Task: estimate the ωB97M-V//ωB97X-D3(BJ) result for dissociative ionization of gas-phase RuFCl₃ by electron impact to give RuFCl₂⁺ + Cl + 2e⁻ (remark: not checked against measurements; a ground state's spin is unsure).
Answer: thermodynamic threshold (T = 0 K) 12.29 eV

Q: What does a mean-field microkinetic model on rev-vdW-DF2 (worse than guessing on published processes) give for molybdenum thermal ALD on the Mo(110) surface by alternating MoO₂I₂ and NH₃ pulses (doses: 10 Pa for 2 s then 100 Pa for 10 s, with 5 s purges) (remark: this model missed its lab check; saturation is unsure, as dense layers rebuild the surface; no growth of Mo, with solid MoN favoured; that may be false, as this functional puts deposition too far uphill; not yet steady)?
A: The net Mo growth per cycle at 200 °C is 0.0070 atoms/nm².

Task: estimate the rev-vdW-DF2 result for atomic H on the Si-terminated tetragonal MoSi2(112) surface (1.2 H atoms/nm², most stable site) (remark: this method missed its lab check on pure metals).
Answer: adsorption energy of H relative to ½ H₂(g) (negative = exothermic) -0.54 eV

Task: estimate the RPBE//rev-vdW-DF2 result for the (10-12) surface of NbSi2 (space group P6422) (outer planes as cut: Nb/Nb/Si/Si at depths of 0.0/0.4/0.5/0.8 Å) (remark: not checked against measurements).
Answer: surface energy γ (at mid-range chemical potentials) 2.50 J/m2

Q: What does r²SCAN with semicore states give for a Ga atom (bonded to 4 O at 1.80 to 1.88 Å) in a-InGaZnO (In:Ga:Zn = 1:1:2) (defect-free, quenched sample 4) (remark: such values missed their lab check; a learned potential made the glass)?
A: The ⁷¹Ga C_Q is -14.3 MHz.

Task: estimate the ωB97M-V/SMD//B3LYP-D4 with no outer waters result for [Si(H₃SiO₄)₂(OH)₂]⁰(aq) (tetrahedral, singlet, ligand bound by 2 O, protonated at O ×6; ligand, in any protonation state: silicate).
Answer: HOMO energy -11.533 eV, LUMO energy (may be a diffuse state) 0.442 eV, ΔE_solv (continuum model) -127.4 kJ/mol and total dipole μ_tot 3.03 D

Q: What does LAK on r²SCAN geometries give for an O atom (bonded to 1 In, 1 Ga and 1 Zn; 2.99 Å from the defect) at an O vacancy holding one H (charge +1; as H on metal; the missing O was bonded to 1 In, 1 Ga and 1 Zn; nearest metals Zn at 1.7 Å, In at 2.1 Å, Ga at 2.5 Å, Ga at 3.0 Å and Zn at 3.6 Å) in a-InGaZnO (In:Ga:Zn = 2:1:1) (remark: such values missed their lab check; a learned potential made the glass; includes a lasting rearrangement of the glass)?
A: The ¹⁷O quadrupolar coupling constant C_Q is 3.67 MHz.

Q: What does CCSD(T)//ωB97X-D3(BJ) give for gaseous CMe2 (name: dimethylcarbon) (remark: not checked against measurements; a ground state's spin is unsure)?
A: The VIE is 8.38 eV and the first adiabatic ionization energy is 7.66 eV.